dehydrated a-SiO₂ (1.4 free OH nm⁻², strained and exposed Si), reaction AsH3 → AsH2* + H* (opening one of the surface's Si-O bonds), surface cell area 1.45 nm², p = 10 Pa; transition-state theory on optB88-vdW//r2SCAN+rVV10 (remark: r2SCAN+rVV10 missed its lab check on sticking probabilities; one patch of a glass that a learned potential made; the product can fall back, so it assumes a further step that takes 1 s; the slab has a lower form; with estimated vibrations); log10 of the site-normalized net reaction rate in s⁻¹ at 150 °C, with competing channels neglected -8.3; log10 of the site-normalized net reaction rate in s⁻¹ at 250 °C, with competing channels neglected -6.6; log10 of the site-normalized net reaction rate in s⁻¹ at 350 °C, with competing channels neglected -6.4; log10 of the site-normalized net reaction rate in s⁻¹ at 450 °C, with competing channels neglected -6.9
non-crystalline Si₃N₄ with 4.3 surface NH₂ and 4.3 surface NH per square nanometer, reaction N-H* + MoCl5 → N-MoCl4* + HCl at a full inhibitor layer of 2,2,6,6-tetramethyl-3,5-heptanedione (enol) (bound by Hthd + NH2* → C11H19O2* + NH3; 1.7 per nm²), surface cell area 1.16 nm², p = 10 Pa; transition-state theory on rev-vdW-DF2//r2SCAN+rVV10 (remark: not checked against measurements; a higher saddle may lie on the way; from a constrained structure, not a true saddle; its edge-sharing tetrahedra may be unusually reactive; its electronic state is in doubt; one patch of a glass that a learned potential made; the by-product is still bonded; the slab has a lower form; with estimated vibrations); log10 of the site-normalized net reaction rate in s⁻¹ at 250 °C, with competing channels neglected -13.9; log10 of the site-normalized net reaction rate in s⁻¹ at 400 °C, with competing channels neglected -11.2; log10 of the site-normalized net reaction rate in s⁻¹ at 550 °C, with competing channels neglected -9.5